Computed values

crystal  symmetry  case  method  remark  result
nickel disilicide  Fm-3m  Mg dopant on a Ni site (MgNi), site fraction 1/16  HSE06 hybrid DFT  -  substitution energy 4.17 eV
Cu2CdGeSTe3  Cm  -  r2SCAN meta-GGA  -  length of lattice vector a 8.487 angstrom; b lattice parameter 8.523 angstrom; unit-cell parameter c 7.124 angstrom
1T-PdSe2  P-3m1  sheet, 1 layer  PBEsol+DMFT  -  maximum dynamically screened moment of a d shell in the paramagnetic state 0.000 μB; largest instantaneous d-shell magnetic moment 0.986 μB
AgPd4  Immm  (110) face, 9.0 Å slab  EAM (force field)  -  surface energy γ 1.38 J/m2
Al5InP2Sb4  Cm  Ga dopant on an Al site (GaAl) (site 2 of 5), doped with 10% gallium  HSEsol  -  calculated max. energy gap near EF 0.768 eV; calculated energy of the lowest unoccupied state relative to the highest occupied state 0.768 eV
MnY2Se4  I41/amd  Ga dopant on a Mn site (GaMn), site fraction 1/4  DFT (PBEsol)  doubtful: the moment doesn't fit the electron count, so bands are partly filled on this k-mesh  total spin moment ms of the cell 14.89 μB; maximum site-projected spin moment 4.251 μB
MnScGe  P4/nmm  -  DFT (PBEsol)  -  second-order elastic constant C13 71.77 GPa; second-order elastic constant C33 210.2 GPa; second-order elastic constant C44 63.75 GPa; maximum site-projected spin moment 2.129 μB; Hill-averaged Poisson ratio 0.265; polycrystalline longitudinal sound velocity 5.871 km s⁻¹
Sn3AsTe2  I4/mmm  (110) face, 9.1 Å slab  r2SCAN meta-GGA  -  calculated VBM–CBM gap 0.00 eV
Sn2Ag6Sr  P4/mmm  neutral Sr vacancy defect (VSr), supercell size: 36 atoms, reference: pure elements  r²SCAN+SOC  doubtful: it includes the strain energy of another functional's geometry  E_f 3.39 eV
V2CAs2  R-3m  sheet, 2 layers  r²SCAN+D3(BJ)  -  calculated VBM–CBM gap 0.00 eV
Sr2Ca3Zn2  P-1  neutral Ca vacancy (4-fold site), 35-atom cell, from the pure elements  rev-vdW-DF2  doubtful: it includes the strain energy of another functional's geometry  E_f 1.17 eV
Sr2Au3Zn4Sn  P-4m2  -  optPBE-vdW  -  density of electronic states g(E) within roughly 0.4 eV on either side of the Fermi level 0.435 states/eV per atom
Li2ScMnSe4  P2/m  neutral Mn vacancy, 32-atom cell, from the pure elements  r2SCAN meta-GGA  -  E_f 3.31 eV
Al4Ni2PtIr  Cm  Pd dopant on a Ni site (PdNi) (next to 8 Al, 4 Ir, 1 Ni and 1 Pt), site fraction 1/8  r2SCAN meta-GGA  -  length of lattice vector a 5.788 angstrom; b lattice parameter 5.783 angstrom; unit-cell parameter c 6.907 angstrom; mean dopant–neighbour distance over the 14 closest atoms 2.784 angstrom; change in cell volume per atom 1.060 %
TlLi2AsSe3S  Cm  -  SCAN0  -  cell volume per atom 24.6 Å^3/atom
HfCo2B2  I4/mmm  (100) surface, 5.1 Å film  r2SCAN meta-GGA  -  surface energy γ 3.50 J/m2
Ag2AuPt  P-6m2  -  MACE-MPA-0 (machine-learned potential)  -  bulk elastic modulus 131 GPa
ordered LiIn0.5Al0.5Se2  I-42m  neutral interstitial Cu (Cu(i)), periodic cell with 40 atoms  r2SCAN meta-GGA  -  calculated max. energy gap near EF 1.613 eV; calculated energy of the lowest unoccupied state relative to the highest occupied state 0.000 eV
Ru6YAs4  P-6m2  Ge dopant on an As site (GeAs) (9-fold site), site fraction 1/12  vdW-DF3-opt1  -  density of electronic states g(E) within roughly 0.4 eV on either side of the Fermi level 0.617 states/eV per atom
niobium monosulfide  P3m1  In dopant on a Nb site (InNb), site fraction 1/18  r2SCAN meta-GGA  -  density of electronic states g(E) within roughly 0.4 eV on either side of the Fermi level 0.618 states/eV per atom
ScTlGeCl6  P312  (11-20) surface, 10.0 Å film  DFT (PBEsol)  -  electron affinity (EA) 3.65 eV
Pt2LuSi2  P4/nmm  Hf dopant on a Lu site (HfLu), site fraction 1/8  N12  -  density of electronic states g(E) within roughly 0.4 eV on either side of the Fermi level 0.439 states/eV per atom
MnRbI3  P-1  neutral I vacancy defect (VI) (2-fold site), periodic cell with 30 atoms  r2SCAN meta-GGA  -  total spin moment ms of the cell 1 μB; maximum site-projected spin moment 4.405 μB
ordered Mg0.4Zn0.6S0.8Se0.2  I-4m2  -  r²SCAN+D3(BJ)-ATM  -  calculated max. energy gap near EF 3.014 eV; calculated energy of the lowest unoccupied state relative to the highest occupied state 3.014 eV
InSbS3  C2/m  two-dimensional structure, thickness of 2 layers  DFT-LDA  -  IP 5.88 eV
ordered TiPtSe3.5Te0.5  Pm  Mo dopant on a Pt site (MoPt) (next to 5 Se and 1 Te), site fraction 1/4  r2SCAN meta-GGA  doubtful: it includes the strain energy of another functional's geometry  substitution energy 0.58 eV
Al6Cu2NiPt  P3m1  -  HSE06 hybrid DFT  doubtful  density of electronic states g(E) within roughly 0.4 eV on either side of the Fermi level 0.152 states/eV per atom
quaternary Heusler SnCoRhMn  F-43m  (110) face, 6.4 Å slab  HSE06 hybrid DFT  doubtful  WF 4.54 eV
GaTi4SiC2  P-6m2  neutral antisite Ga on the Ti sublattice (GaTi) (site 2 of 2), supercell size: 32 atoms, reference: pure elements  DFT-LDA  doubtful: it includes the strain energy of another functional's geometry  E_f 3.07 eV
TaPt2Ni  Pmmn  Ti substituting for Ta, 1 in 8  r2SCAN meta-GGA  -  density of electronic states g(E) within roughly 0.4 eV on either side of the Fermi level 0.546 states/eV per atom
α-TiCl3  R-3  sheet, 2 layers  rev-vdW-DF2  -  WF 5.37 eV
CrRaS2  P4/nmm  (100) face, 9.2 Å slab  HSE06 hybrid DFT  -  magnetic moment per atom 1.00 μ_B/atom